First-principles data

compound & symmetry & method & remark & ΔH$_{mix}$ relative to SrFe$_{2}$As$_{2}$ (I4/mmm) and CaFe$_{2}$As$_{2}$ (I4/mmm) [meV per atom] \\
\hline
SrCaFe$_{4}$As$_{4}$ & Cmmm & PBE & doubtful & 9.869 \\